DFT results

C on Ga's site with added H near the interface of Al2O3 on cation-terminated In0.5Ga0.5As(001), 2.9 Å into the In0.5Ga0.5As from interface 1, the upper cation-terminated (001) face of In0.5Ga0.5As against Al2O3 by r²SCAN (remark: one site in one model; the defect moves or rebonds away from this site; this method missed its lab check) → relaxed C-H bond length, charge 0 1.094 Å, harmonic ν(C-H) at charge state 0 3015 1/cm, anharmonic ν(C-H), q = 0 2871 1/cm, harmonic C-D stretch wavenumber at charge state 0 2214 1/cm, anharmonic ν(C-D), q = 0 2136 1/cm